| Crystal | Space group | Method | Remark | Result |
|---|---|---|---|---|
| Bi2In4S9 | P21/m | r2SCAN with spin–orbit coupling | - | undoped carriers of each sign (900 K) 6.7e+15 per cm³ |
| ordered GeSe0.5S0.5 | Pmc2_1 | HSE06 with spin–orbit coupling | - | undoped carriers of each sign (900 K) 1.5e+16 per cm³ |
| GaGeS | R-3m | HSE06 with spin–orbit coupling | - | undoped carriers of each sign (600 K) 2.3e+16 per cm³; undoped carriers of each sign (900 K) 3.8e+17 per cm³ |
| SrCu4As2 | R-3m | HSE06 with spin–orbit coupling | - | undoped carriers of each sign (300 K) 7.4e+20 per cm³; undoped carriers of each sign (600 K) 7.7e+20 per cm³; undoped carriers of each sign (900 K) 8.2e+20 per cm³ |
| MoS2 | P63/mmc | r2SCAN with spin–orbit coupling | - | undoped carriers of each sign (900 K) 6.4e+16 per cm³ |
| ScNbCo2Bi2 | Pmn2_1 | HSE06 with spin–orbit coupling | - | undoped carriers of each sign (600 K) 8.9e+15 per cm³; undoped carriers of each sign (900 K) 4.9e+17 per cm³ |
| ZnInON | Pmc2_1 | HSE06 with spin–orbit coupling | - | undoped carriers of each sign (600 K) 9e+14 per cm³; undoped carriers of each sign (900 K) 6.1e+16 per cm³ |
| AgAs2 | P21/c | r2SCAN with spin–orbit coupling | The undoped crystal's own electrons and holes change the coefficient by 10 μV/K or more up to 10¹⁸ per cm³ at 600 K and up to 10¹⁹ at 900 K, and the second set's often at heavier doping and lower temperature too. Those values, of which some even have their sign reversed, hang on the gap, and on giving electrons and holes the same relaxation time. r2SCAN usually makes a gap too narrow. HSE06 gives these bands a gap of 0.95 eV | undoped carriers of each sign (300 K) 2.2e+14 per cm³; undoped carriers of each sign (600 K) 2.3e+17 per cm³; undoped carriers of each sign (900 K) 3.7e+18 per cm³ |
| Cs2Te3 | Cmc21 | r2SCAN with spin–orbit coupling | The undoped crystal's own electrons and holes change the coefficient by 10 μV/K or more up to 10¹⁸ per cm³ at 600 K and up to 10¹⁹ at 900 K, and the second set's often at heavier doping and lower temperature too. Those values, of which some even have their sign reversed, hang on the gap, and on giving electrons and holes the same relaxation time. r2SCAN usually makes a gap too narrow. HSE06 gives these bands a gap of 1.08 eV | undoped carriers of each sign (600 K) 1.6e+17 per cm³; undoped carriers of each sign (900 K) 3.2e+18 per cm³ |
| ZnIn2GeN4 | I-42m | HSE06 with spin–orbit coupling | - | undoped carriers of each sign (900 K) 3.3e+15 per cm³ |
| Ba2LaZn2TaO8 | P4/mmm | HSE06 with spin–orbit coupling | - | undoped carriers of each sign (600 K) 3.9e+14 per cm³; undoped carriers of each sign (900 K) 3.8e+16 per cm³ |
| HgP2 | Pna2_1 | r2SCAN with spin–orbit coupling | - | undoped carriers of each sign (900 K) 2.8e+16 per cm³ |
| HfNiSi | Pnma | HSE06 with spin–orbit coupling | - | undoped carriers of each sign (300 K) 1.1e+20 per cm³; undoped carriers of each sign (600 K) 1.6e+20 per cm³; undoped carriers of each sign (900 K) 2.8e+20 per cm³ |
| MgInGaTe4 | I-4 | r2SCAN with spin–orbit coupling | - | undoped carriers of each sign (900 K) 9.1e+15 per cm³ |
| BaYCuSeS2 | Cmcm | HSE06 with spin–orbit coupling | - | undoped carriers of each sign (900 K) 3.8e+14 per cm³ |
| ordered In0.5Al0.5O | R-3m | r2SCAN with spin–orbit coupling | The undoped crystal's own electrons and holes change the coefficient by 10 μV/K or more up to 10¹⁸ per cm³ at 300 K, up to 10¹⁹ at 600 K and up to 10¹⁹ at 900 K, and the second set's often at heavier doping and lower temperature too. Those values hang on the gap, and on giving electrons and holes the same relaxation time. r2SCAN usually makes a gap too narrow. HSE06 gives these bands a gap of 0.38 eV | undoped carriers of each sign (300 K) 2e+17 per cm³; undoped carriers of each sign (600 K) 4.7e+18 per cm³; undoped carriers of each sign (900 K) 1.7e+19 per cm³ |
| SrCa3Si2 | Pmc21 | r2SCAN with spin–orbit coupling | The undoped crystal's own electrons and holes change the coefficient by 10 μV/K or more up to 10¹⁸ per cm³ at 600 K and up to 10¹⁹ at 900 K, and the second set's often at heavier doping and lower temperature too. Those values, of which some even have their sign reversed, hang on the gap, and on giving electrons and holes the same relaxation time. r2SCAN usually makes a gap too narrow. HSE06 gives these bands a gap of 0.81 eV | undoped carriers of each sign (600 K) 1e+17 per cm³; undoped carriers of each sign (900 K) 2e+18 per cm³ |
| β-magnesium silver antimonide | - | HSE06 with spin–orbit coupling | - | undoped carriers of each sign (300 K) 4.8e+20 per cm³; undoped carriers of each sign (600 K) 4.9e+20 per cm³; undoped carriers of each sign (900 K) 5.2e+20 per cm³ |
| Ba4VN4 | P-1 | HSE06 with spin–orbit coupling | - | undoped carriers of each sign (300 K) 5e+16 per cm³; undoped carriers of each sign (600 K) 5.7e+18 per cm³; undoped carriers of each sign (900 K) 3.7e+19 per cm³ |
| Mg3Hf2TiN6 | C2/m | r2SCAN with spin–orbit coupling | The undoped crystal's own electrons and holes change the coefficient by 10 μV/K or more up to 10¹⁸ per cm³ at 900 K, and the second set's often at heavier doping and lower temperature too. Those values hang on the gap, and on giving electrons and holes the same relaxation time. r2SCAN usually makes a gap too narrow. HSE06 gives these bands a gap of 1.73 eV | undoped carriers of each sign (600 K) 2.6e+15 per cm³; undoped carriers of each sign (900 K) 1.9e+17 per cm³ |
| CdZnSn2Sb4 | I-4 | r2SCAN with spin–orbit coupling | The undoped crystal's own electrons and holes change the coefficient by 10 μV/K or more up to 10¹⁹ per cm³ at 300 K, up to 10¹⁹ at 600 K and up to 10²⁰ at 900 K, and the second set's often at heavier doping and lower temperature too. Those values, of which some even have their sign reversed, hang on the gap, and on giving electrons and holes the same relaxation time. r2SCAN usually makes a gap too narrow | undoped carriers of each sign (300 K) 6.6e+17 per cm³; undoped carriers of each sign (600 K) 5e+18 per cm³; undoped carriers of each sign (900 K) 1.5e+19 per cm³ |
| TaO2 | Pbca | HSE06 with spin–orbit coupling | - | undoped carriers of each sign (300 K) 4.8e+15 per cm³; undoped carriers of each sign (600 K) 1.6e+18 per cm³; undoped carriers of each sign (900 K) 1.4e+19 per cm³ |
| AgMgGaTe3 | Cm | HSE06 with spin–orbit coupling | - | undoped carriers of each sign (600 K) 2.3e+15 per cm³; undoped carriers of each sign (900 K) 1.3e+17 per cm³ |
| BaCu2SnSe4 | Ama2 | HSE06 with spin–orbit coupling | - | undoped carriers of each sign (900 K) 8.2e+15 per cm³ |
| B32 NaIn | - | r2SCAN with spin–orbit coupling | The undoped crystal's own electrons and holes change the coefficient by 10 μV/K or more up to 10²¹ per cm³ at 300 K, up to 10²¹ at 600 K and up to 10²¹ at 900 K, and the second set's often at heavier doping and lower temperature too. Those values, of which some even have their sign reversed, hang on the overlap, and on giving electrons and holes the same relaxation time. r2SCAN can close a real gap. HSE06 gives these bands no gap | undoped carriers of each sign (300 K) 4.4e+20 per cm³; undoped carriers of each sign (600 K) 4.8e+20 per cm³; undoped carriers of each sign (900 K) 5.4e+20 per cm³ |
| Cu2CdGeTeSe3 | Cm | HSE06 with spin–orbit coupling | - | undoped carriers of each sign (600 K) 9.6e+15 per cm³; undoped carriers of each sign (900 K) 2.4e+17 per cm³ |
| MgNiO3 | R-3 | r2SCAN+U with spin–orbit coupling | - | undoped carriers of each sign (900 K) 3.7e+16 per cm³ |
| TlAlSe2 | I4/mcm | HSE06 with spin–orbit coupling | - | undoped carriers of each sign (600 K) 1.6e+16 per cm³; undoped carriers of each sign (900 K) 3.8e+17 per cm³ |
| Ru2SeS3 | P21 | HSE06 with spin–orbit coupling | - | undoped carriers of each sign (900 K) 2.1e+16 per cm³ |
| MoTe2 | P-6m2 | r2SCAN with spin–orbit coupling | The undoped crystal's own electrons and holes change the coefficient by 10 μV/K or more up to 10¹⁹ per cm³ at 900 K, and the second set's often at heavier doping and lower temperature too. Those values hang on the gap, and on giving electrons and holes the same relaxation time. r2SCAN usually makes a gap too narrow. HSE06 gives these bands a gap of 1.17 eV | undoped carriers of each sign (600 K) 3.2e+16 per cm³; undoped carriers of each sign (900 K) 1.4e+18 per cm³ |
| TaRuP | Pnma | r2SCAN with spin–orbit coupling | The undoped crystal's own electrons and holes change the coefficient by 10 μV/K or more up to 10²¹ per cm³ at 300 K, up to 10²¹ at 600 K and up to 10²¹ at 900 K, and the second set's often at heavier doping and lower temperature too. Those values, of which some even have their sign reversed, hang on the overlap, and on giving electrons and holes the same relaxation time. r2SCAN can close a real gap. HSE06 gives these bands no gap | undoped carriers of each sign (300 K) 9.1e+20 per cm³; undoped carriers of each sign (600 K) 1e+21 per cm³; undoped carriers of each sign (900 K) 1.2e+21 per cm³ |
| ZrPdSi | Pnma | r2SCAN with spin–orbit coupling | The undoped crystal's own electrons and holes change the coefficient by 10 μV/K or more up to 10²¹ per cm³ at 300 K, up to 10²¹ at 600 K and up to 10²¹ at 900 K, and the second set's often at heavier doping and lower temperature too. Those values, of which some even have their sign reversed, hang on the overlap, and on giving electrons and holes the same relaxation time. HSE06 gives these bands no gap | undoped carriers of each sign (300 K) 1.4e+20 per cm³; undoped carriers of each sign (600 K) 2.3e+20 per cm³; undoped carriers of each sign (900 K) 4.1e+20 per cm³ |